WC gives trigonal ordered Mg₀.₅Zn₀.₅O (P3m1) (-1.5% biaxial strain in the (0001) plane) an energy relative to the unstrained cell of 3.865 meV/atom and a mean in-plane stress, positive in tension of -3.130 GPa.

CHGNet 0.3.0 (machine-learned potential) gives Ti2NbMoS8 (C2/m) (+1% biaxial strain in the (100) plane, other dimensions held) an energy relative to the unstrained cell of 1.321 meV/atom and a mean in-plane stress, positive in tension of 1.119 GPa.

MACE-MPA-0 (machine-learned potential) gives trigonal Ga₅AlN₆ (P3m1) (-2.4% biaxial strain in the (0001) plane) an energy relative to the unstrained cell of 17.18 meV/atom and a mean in-plane stress, positive in tension of -10.42 GPa.

Stillinger-Weber (force field) predicts that 6H-ZnS (P63mc) (-3% biaxial strain in the (0001) plane) has an energy relative to the unstrained cell of 17.31 meV/atom and a mean in-plane stress, positive in tension of -5.796 GPa.

LAK predicts that orthorhombic PbSiGe₂ (Pmm2) (+1.5% uniaxial strain along [100]) has an energy relative to the unstrained cell of 1.696 meV/atom and a uniaxial stress, positive in tension of 1.337 GPa.

CHGNet 0.3.0 (machine-learned potential) gives an atomically thin sheet of HfNbS₄ (-2% biaxial strain in its plane) an energy relative to the unstrained cell of 4.561 meV/atom and a mean in-plane stress, positive in tension of -1.149 N/m.

rev-vdW-DF2 gives SnMoS4 (P-6m2) (-2.4% biaxial strain in the (0001) plane) (remark: doubtful) an energy relative to the unstrained cell of 17.90 meV/atom.

DFT-PBEsol predicts that orthorhombic ordered PbZr₀.₅Ti₀.₅O₃ (Pmm2) (+0.5% biaxial strain in the (010) plane) has an energy relative to the unstrained cell of 0.289 meV/atom and a mean in-plane stress, positive in tension of 0.952 GPa.

GFN1-xTB (tight binding) gives α-Si₃N₄ (P31c) (-1% biaxial strain in the (0001) plane) an energy relative to the unstrained cell of 2.525 meV/atom and a mean in-plane stress, positive in tension of -3.521 GPa.

DFT-PBE predicts that orthorhombic TiSnS₄ (Imma) (-4.5% biaxial strain in the (001) plane, other dimensions held) has an energy relative to the unstrained cell of 32.03 meV/atom and a mean in-plane stress, positive in tension of -5.421 GPa.

PET-OMat-S (machine-learned potential) gives monoclinic Pb₂P₂S₇ (C2) (-1% uniaxial strain along [001]) (remark: doubtful: it relaxed to a cell whose proportions differ from the given one's by over 8%) an energy relative to the unstrained cell of 0.144 meV/atom and a uniaxial stress, positive in tension of -0.169 GPa.

GFN1-xTB (tight binding) gives monoclinic Al₆P₂As₃Sb (Cm) (+1.6% uniaxial strain along [001]) an energy relative to the unstrained cell of 2.070 meV/atom and a uniaxial stress, positive in tension of 1.880 GPa.

MACE-MPA-0 (machine-learned potential) predicts that NbO (Pm-3m) (+2% biaxial strain in the (001) plane) has an energy relative to the unstrained cell of 14.93 meV/atom and a mean in-plane stress, positive in tension of 8.959 GPa.

EAM (force field) gives orthorhombic TaW (Cmmm) (-2.25% uniaxial strain along [001]) an energy relative to the unstrained cell of 7.722 meV/atom and a uniaxial stress, positive in tension of -6.474 GPa.

MACE-MPA-0+D3(BJ) (machine-learned potential) gives hexagonal Gd₂O₃ (-3% uniaxial strain along [11-20], other dimensions held) an energy relative to the unstrained cell of 10.77 meV/atom and a uniaxial stress, positive in tension of -8.450 GPa.

DFT-PBEsol gives tetragonal LaYV₂O₈ (I-4m2) (+3.38% shear strain between [110] and [001]) an energy relative to the unstrained cell of 1.962 meV/atom and a shear stress of 1.328 GPa.